DFT results

1. reactant-complex minimum on the gas-phase potential energy surface for the oxidative addition CoCl2 + H2O → CoH(OH)Cl2, S = 3/2: ωB97M-V//ωB97X-D3(BJ) (remark: not checked against measurements) ΔH(298 K) relative to separated reactants -76.1 kJ mol⁻¹